Calculated properties

Within PBEsol, the (100) facet of ThCr2Si2-type TbIr2Si2 (6.1-Å-thick slab) is found to have an electron work function of 4.4 eV.
Within LDA, the (110) facet of Sc5SiS4 (I4/m, #87) (17.5-Å-thick slab) is found to have an electron work function of 3.1 eV.
The (001) surface of HfPtGe (Pnma) (15.3 Å film) was studied in PET-OMAD-S (machine-learned potential), where its specific surface energy equals 2.1 J/m2.
Ag2SiTe3 (Imm2, #44) was studied in mBEEF (remark: doubtful: it includes the strain energy of another functional's geometry), where its E_form equals -0.1 eV/atom.